Formula	Space group	Functional	Mean electron mass [electron masses]
monoclinic Cu₂CdSiS₂Te₂	C2, #5	WC	0.10
rhombohedral Li₂NaInCl₆	R3, #146	r²SCAN	0.83
rhombohedral In₂Ga₅P₃As₄	R3m, #160	AK13	0.12
orthorhombic CaMgS₂	Cmcm, #63	GGA-PBEsol	0.56